Crystal & Case & Functional & Remark & Result \\
\hline
4-layer stack of H-MoTe2 in AbA BcB CaC AcA stacking & stacking listed bottom to top, anions in uppercase & HSE06 on r2SCAN+rVV10 geometries & not checked against measurements & difference in mean electrostatic potential at the atomic sites (layer 2 minus layer 1, counted from the bottom) -43.2 mV; difference in mean electrostatic potential at the atomic sites (layer 3 minus layer 2, counted from the bottom) -51.4 mV; difference in mean electrostatic potential at the atomic sites (layer 4 minus layer 3, counted from the bottom) -9.3 mV \\
a 4-layer stack of WSe2 in AbA CaC AbA BaB stacking & sites lettered from the bottom, anions in capitals & r2SCAN+rVV10 & not checked against measurements & difference in mean electrostatic potential at the atomic sites (layer 2 minus layer 1, counted from the bottom) 53.6 mV; areal density of electrons transferred upward from layer 1 to layer 2 -1.51 ×10¹² cm⁻²; difference in mean electrostatic potential at the atomic sites (layer 3 minus layer 2, counted from the bottom) -47.1 mV; areal density of electrons transferred upward from layer 2 to layer 3 1.46 ×10¹² cm⁻²; difference in mean electrostatic potential at the atomic sites (layer 4 minus layer 3, counted from the bottom) -7.9 mV; areal density of electrons transferred upward from layer 3 to layer 4 0.08 ×10¹² cm⁻² \\
a 4-layer stack of BN in Ab Bc Cb Bc stacking & sites lettered from the bottom, anions in capitals & optB86b-vdW & not checked against measurements & difference in mean electrostatic potential at the atomic sites (layer 2 minus layer 1, counted from the bottom) 161.4 mV; difference in mean electrostatic potential at the atomic sites (layer 3 minus layer 2, counted from the bottom) 4.8 mV; difference in mean electrostatic potential at the atomic sites (layer 4 minus layer 3, counted from the bottom) -23.6 mV \\
4-layer stack of GaS in AbbA BccB AbbA BccB stacking & stacking listed bottom to top, anions in uppercase & rev-vdW-DF2 & not checked against measurements & difference in mean electrostatic potential at the atomic sites (layer 2 minus layer 1, counted from the bottom) -9.0 mV; difference in mean electrostatic potential at the atomic sites (layer 3 minus layer 2, counted from the bottom) 16.1 mV; difference in mean electrostatic potential at the atomic sites (layer 4 minus layer 3, counted from the bottom) -22.7 mV \\